DFT results

| Crystal | System | Functional | Remark | Result |
|---|---|---|---|---|
| tetragonal Hf2Ge(112)/cubic LaAlO3(110) stack | - | r²SCAN+rVV10 | - | shortest nearest-neighbour distance across the interface 2.01 Å; dipole potential step across the interface 0.65 eV |
| Pmn21 Cu3AsS4(010) on Fm-3m Cs2TeCl6(111) | - | r²SCAN+rVV10 with HSE06 band edges | - | valence band offset of Cu3AsS4 with respect to Cs2TeCl6 1.64 eV; conduction band offset of Cu3AsS4 with respect to Cs2TeCl6 -0.58 eV |
| PbO(001)/Ni(111) interface | - | r²SCAN+rVV10 | this method failed a lab check: a work of adhesion's change between two substrates | work of separation 0.97 J m⁻²; interfacial work of adhesion (bounded above by 2γ of the metal) 0.97 J m⁻²; contact angle (CA) 127 degrees |
| MgS/AlAs0.1875P0.625Sb0.1875 (substrate: Si0.125Ge0.875(110)) | - | HSE06 + SOC | this method failed a lab check: barrier for electrons | conduction band offset of AlAs0.1875P0.625Sb0.1875 with respect to MgS -0.433 eV |
| interface between MoSc and a-ZrO2 | - | r²SCAN with HSE06 band edges | a learned potential made the glass; doubtful | ΦBp 4.302 eV |
| Cmcm VB(010) on I4/mmm Rb2CaH4(001) | - | r²SCAN+rVV10 | this method failed a lab check: work of separation | work of separation 0.79 J m⁻² |
| ZrSe3 monolayer on a Pd(111) electrode | - | r²SCAN+rVV10 with HSE06 band edges | the sheet didn't stay whole; this method failed a lab check: a barrier's change between two contacts, against spectra | ΦBn 0.373 eV; ΦBp 0.85 eV |
| interface between W3Be and a-SiO2 | - | r²SCAN with HSE06 band edges | a learned potential made the glass; doubtful | ΦBp 5.168 eV |
| Cmcm TaB(010) on P42/nmc HfO2(001) | - | r²SCAN+rVV10 with HSE06 band edges | this method failed a lab check: a barrier's change between two metals on one substrate | ΦBn 1.85 eV; ΦBp 4.45 eV |
| R-3 ZnGeO3(0001) on F-43m CdS(111)A | - | r²SCAN+rVV10 | - | work of separation 1.04 J m⁻²; shortest nearest-neighbour distance across the interface 2.30 Å; dipole potential step across the interface 0.05 eV |
| GaN(11−20)/Zn(0001) interface | - | r²SCAN+rVV10 | this method failed its lab check | work of separation 1.15 J m⁻²; interfacial work of adhesion (bounded above by 2γ of the metal) 1.15 J m⁻²; contact angle (CA) 10 degrees |
| tetragonal Cr5B3(001)/tetragonal HfO2(001) contact | - | r²SCAN+rVV10 with HSE06 band edges | this method failed a lab check: a barrier's change between two metals on one substrate | ΦBn 1.83 eV; ΦBp 4.47 eV |
| MoSSe/WSSe vdW heterojunction | - | r²SCAN+rVV10 with HSE06 band edges | this method failed a lab check: barrier for holes | valence band offset of WSSe with respect to MoSSe 0.353 eV |
| AlGaN2(000-1)–ScP interface | - | r2SCAN meta-GGA | - | interface energy 0.73 J m⁻² |
| InGaAs2(001)–Be interface | - | r²SCAN with HSE06 band edges | this method failed a lab check: a barrier's change between two contacts on one III–V crystal; this method failed a lab check: a barrier's change between two nitrides or other such compounds on Si or Ge | ΦBn -0.17 eV; ΦBp 0.68 eV |
| SiGe (Ge fraction 0.46875)/SiSn (Sn fraction 0.03125) (substrate: Si(001)) | - | HSE06 + SOC | - | conduction band offset of Si0.96875Sn0.03125 with respect to Si0.53125Ge0.46875 -0.177 eV; valence band offset of Si0.53125Ge0.46875 with respect to Si0.96875Sn0.03125 0.349 eV; calculated bandgap of Si0.53125Ge0.46875 0.799 eV; calculated bandgap of Si0.96875Sn0.03125 0.971 eV |
| interface between MoNi and a-Al2O3 | - | r²SCAN with HSE06 band edges | a learned potential made the glass; doubtful | ΦBp 4.02 eV |
| AlGaSb (Al fraction 0.3125)/InAs (substrate: InAs(001)) | - | HSE06 + SOC | - | conduction band offset of InAs with respect to Al0.3125Ga0.6875Sb -1.204 eV; valence band offset of Al0.3125Ga0.6875Sb with respect to InAs 0.508 eV; calculated bandgap of Al0.3125Ga0.6875Sb 0.996 eV; calculated bandgap of InAs 0.300 eV |
| tetragonal ZnGeAs2(110)/tetragonal ZnSnAs2(110) | - | r²SCAN+rVV10 with dielectric-dependent hybrid r²SCAN band edges | not checked against measurements | valence band offset of ZnGeAs2 with respect to ZnSnAs2 0.00 eV; conduction band offset of ZnGeAs2 with respect to ZnSnAs2 0.35 eV |
| β-Ga2O3/β-Al0.75In0.25GaO3 on β-Ga2O3(010) | - | a dielectric-dependent hybrid + SOC | this method failed a lab check: barrier for holes | valence band offset of β-Ga2O3 with respect to β-Al0.75In0.25GaO3 -0.018 eV |
| Pnma Sb2Se3(100) on P-4m2 HgCdTe2(100) [zincblende (110)] | - | r²SCAN+rVV10 with HSE06 band edges | - | valence band offset of Sb2Se3 with respect to HgCdTe2 -0.18 eV; conduction band offset of Sb2Se3 with respect to HgCdTe2 0.73 eV |
| substitutional Se at the SiO2/Si(111) interface, Si site, abrupt interface model | sheet concentration of 1.95×10¹⁴ atoms/cm² | HSE06 hybrid DFT | another sort of site lies lower; energies inside the oxide are probably several eV too high; a lone dopant may differ; an idealized interface; this method failed its lab check | energy difference ΔE for Si-site substitution in bulk-like Si, measured from the main interface site 0.89 eV; solute energy relative to the main interface site (Si site, second atomic layer on the Si side) 0.00 eV; energy difference between the O-substitutional interface site and the main interface site (former minus latter) -1.62 eV; E(Si site, bulk SiO2) − E(main interface site) 7.99 eV |
| SiGe(110)–LaSn3 interface | - | r²SCAN with HSE06 band edges | this method failed its lab check | ΦBn 0.58 eV; ΦBp 0.46 eV |
| C-type Lu2O3(100)/hexagonal CdSe(11-20) stack | - | r²SCAN+rVV10 | - | work of separation 1.10 J m⁻²; shortest nearest-neighbour distance across the interface 2.08 Å; dipole potential step across the interface -1.36 eV |
| tetragonal WSi2(001)/rhombohedral Ni3Se2(10-11) stack | - | r²SCAN+rVV10 | - | work of separation 2.16 J m⁻²; shortest nearest-neighbour distance across the interface 2.14 Å; junction contact potential -0.01 eV |
| body-centered tetragonal In(101)/perovskite YScO3(001) stack | - | r²SCAN+rVV10 | this method failed a lab check: work of separation | work of separation 0.90 J m⁻² |
| tetragonal Sn(100)/hexagonal MnSb(10-10) stack | - | r²SCAN+rVV10 | - | work of separation 0.96 J m⁻²; shortest nearest-neighbour distance across the interface 2.73 Å; junction contact potential -0.62 eV |
| β-Ga2O3(100)–BeCu interface | - | r2SCAN meta-GGA | - | interface energy -2.28 J m⁻² |
| TiS3 monolayer on a Sn(100) electrode | - | r²SCAN+rVV10 with HSE06 band edges | this method failed a lab check: a barrier's change between two contacts, against spectra | ΦBn 0.232 eV; ΦBp 0.883 eV |
| TaN(11-20) [P-6m2]/ferroelectric orthorhombic HfO2(210) contact | - | r²SCAN+rVV10 with HSE06 band edges | this method failed a lab check: a barrier's change between two metals on one substrate | ΦBn 1.50 eV; ΦBp 4.54 eV |
| rhombohedral Bi(0001)/orthorhombic AlInN2(100) [wurtzite (11-20)] stack | - | r²SCAN+rVV10 | this method failed a lab check: work of separation | work of separation 0.80 J m⁻² |
| trigonal HfS2(0001)/cubic Cs2TeCl6(111) | - | r²SCAN+rVV10 with HSE06 band edges | - | valence band offset of HfS2 with respect to Cs2TeCl6 -0.26 eV; conduction band offset of HfS2 with respect to Cs2TeCl6 -1.61 eV |